Calculated properties

WC gives Ca4CdSnPb in R3m (1/1 superlattice) a mean atomic volume of 30.8 Å^3/atom.

TM predicts that CaBeSbH in P3m1 has a mean atomic volume of 16.8 Å^3/atom.

DFT-r2SCAN predicts that Mg2PtCu3 in R-3m has a mean atomic volume of 14.6 Å^3/atom.

WC predicts that zinc-blende Si0.5Ge0.5 in F-43m has a mean atomic volume of 21.4 Å^3/atom.